We ran WC on a (100)-oriented TaMo surface [Cmmm, No. 65] (11.2 Å thick film) and found that its D(E) averaged from about 0.2 eV below to about 0.2 eV above E_F is 1.151 states/eV per atom.
We ran PBE on a (100)-oriented PtNiGeSi surface [Pmn21, No. 31] (8.7 Å thick film) and found that its D(E) averaged from about 0.2 eV below to about 0.2 eV above E_F is 0.456 states/eV per atom.
When a (111)-oriented Fe surface [Fm-3m, No. 225] (3.9 Å thick film) is calculated with PBEsol (remark: doubtful), the D(E) averaged from about 0.2 eV below to about 0.2 eV above E_F is 1.948 states/eV per atom.
We ran PBE on a (11-20)-oriented MgPtO2 surface [R-3m, No. 166] (5.9 Å thick film) and found that its D(E) averaged from about 0.2 eV below to about 0.2 eV above E_F is 1.072 states/eV per atom.